DFT results

We ran r²SCAN+rVV10 on RaPa<sub>2</sub>S<sub>5</sub> (I4/mcm) (remark: has imaginary modes; may be too low, without LO-TO splitting) and found that its maximum phonon frequency is 312 cm^-1.

When PrZn<sub>3</sub>P<sub>3</sub> (P6<sub>3</sub>/mmc) is calculated with r2SCAN meta-GGA (remark: has imaginary modes; may be too low, without LO-TO splitting), the maximum phonon frequency is 358 cm^-1.

When Bi<sub>2</sub>MgSe<sub>4</sub> (R-3m) is calculated with r²SCAN+rVV10, the maximum phonon frequency is 277 cm^-1, the highest zone-center longitudinal optical phonon frequency is 277 cm^-1, the first moment of the normalized phonon density of states is 120 cm^-1, the first-moment Debye temperature is 231 K, the widest phononic band gap is 0 cm^-1 and the vibrational zero-point energy is 22.4 meV/atom.

When CrWO<sub>4</sub> (Cmmm) is calculated with r²SCAN+U, the maximum phonon frequency is 838 cm^-1, the first moment of the normalized phonon density of states is 407 cm^-1, the first-moment Debye temperature is 781 K, the widest phononic band gap is 0 cm^-1, the vibrational zero-point energy is 75.7 meV/atom and the heat capacity per unit mass at constant volume and 298 K is 0.359 J g⁻¹ K⁻¹.

When Ag4Au4In (I4/mmm) is calculated with r2SCAN meta-GGA, the maximum phonon frequency is 154 cm^-1, the first moment of the normalized phonon density of states is 90 cm^-1, the first-moment Debye temperature is 173 K, the widest phononic band gap is 0 cm^-1, the vibrational zero-point energy is 16.8 meV/atom and the heat capacity per unit mass at constant volume and 298 K is 0.165 J g⁻¹ K⁻¹.

When Te<sub>2</sub>Se (P6<sub>3</sub>mc) is calculated with r²SCAN+rVV10, the maximum phonon frequency is 204 cm^-1, the first moment of the normalized phonon density of states is 97 cm^-1, the first-moment Debye temperature is 187 K, the widest phononic band gap is 0 cm^-1, the vibrational zero-point energy is 18.1 meV/atom and the heat capacity per unit mass at constant volume and 298 K is 0.219 J g⁻¹ K⁻¹.

We ran r2SCAN meta-GGA on TbAl3(BO3)4 (R32) and found that its maximum phonon frequency is 1469 cm^-1, its highest zone-center longitudinal optical phonon frequency is 1469 cm^-1, its first moment of the normalized phonon density of states is 585 cm^-1, its first-moment Debye temperature is 1122 K, its widest phononic band gap is 196 cm^-1 and its vibrational zero-point energy is 108.7 meV/atom.

When ordered InAs<sub>0.875</sub>P<sub>0.125</sub> (F-43m) is calculated with r²SCAN+rVV10 (remark: may be too low, without LO-TO splitting), the maximum phonon frequency is 311 cm^-1.

We ran r2SCAN meta-GGA on La<sub>2</sub>(CN<sub>2</sub>)<sub>3</sub> (C2/m) and found that its maximum phonon frequency is 2225 cm^-1, its highest zone-center longitudinal optical phonon frequency is 2223 cm^-1, its first moment of the normalized phonon density of states is 556 cm^-1, its first-moment Debye temperature is 1068 K, its widest phononic band gap is 676 cm^-1 and its vibrational zero-point energy is 103.5 meV/atom.

We ran r2SCAN meta-GGA on NASICON-type BaTi<sub>4</sub>(PO<sub>4</sub>)<sub>6</sub> and found that its maximum phonon frequency is 1239 cm^-1, its highest zone-center longitudinal optical phonon frequency is 1238 cm^-1, its first moment of the normalized phonon density of states is 496 cm^-1, its first-moment Debye temperature is 952 K, its widest phononic band gap is 305 cm^-1 and its vibrational zero-point energy is 92.3 meV/atom.

When Tl2CN2 (P-1) is calculated with r²SCAN+rVV10, the maximum phonon frequency is 2054 cm^-1, the highest zone-center longitudinal optical phonon frequency is 2054 cm^-1, the first moment of the normalized phonon density of states is 390 cm^-1, the first-moment Debye temperature is 749 K, the widest phononic band gap is 648 cm^-1 and the vibrational zero-point energy is 72.6 meV/atom.

When Rb<sub>2</sub>MnSe<sub>2</sub> (Ibam) is calculated with r²SCAN+rVV10, the maximum phonon frequency is 236 cm^-1, the highest zone-center longitudinal optical phonon frequency is 236 cm^-1, the first moment of the normalized phonon density of states is 110 cm^-1, the first-moment Debye temperature is 210 K, the widest phononic band gap is 29 cm^-1 and the vibrational zero-point energy is 20.4 meV/atom.

When Ba<sub>2</sub>MnO<sub>3</sub> (C2/c) is calculated with r²SCAN+U, the maximum phonon frequency is 606 cm^-1, the highest zone-center longitudinal optical phonon frequency is 606 cm^-1, the first moment of the normalized phonon density of states is 221 cm^-1, the first-moment Debye temperature is 424 K, the widest phononic band gap is 71 cm^-1 and the vibrational zero-point energy is 41.1 meV/atom.

We ran r2SCAN meta-GGA on K<sub>2</sub>Hf<sub>2</sub>O<sub>5</sub> (Pnna) and found that its maximum phonon frequency is 787 cm^-1, its highest zone-center longitudinal optical phonon frequency is 773 cm^-1, its first moment of the normalized phonon density of states is 296 cm^-1, its first-moment Debye temperature is 568 K, its widest phononic band gap is 0 cm^-1 and its vibrational zero-point energy is 55.0 meV/atom.

We ran r2SCAN meta-GGA on C14 MoBe2 (P63/mmc) and found that its maximum phonon frequency is 697 cm^-1, its first moment of the normalized phonon density of states is 416 cm^-1, its first-moment Debye temperature is 797 K, its widest phononic band gap is 103 cm^-1, its vibrational zero-point energy is 77.3 meV/atom and its heat capacity per unit mass at constant volume and 298 K is 0.467 J g⁻¹ K⁻¹.

When Y<sub>4</sub>N<sub>2</sub>Se<sub>2</sub>S (C2/m) is calculated with r2SCAN meta-GGA, the maximum phonon frequency is 694 cm^-1, the highest zone-center longitudinal optical phonon frequency is 694 cm^-1, the first moment of the normalized phonon density of states is 236 cm^-1, the first-moment Debye temperature is 452 K, the widest phononic band gap is 51 cm^-1 and the vibrational zero-point energy is 43.8 meV/atom.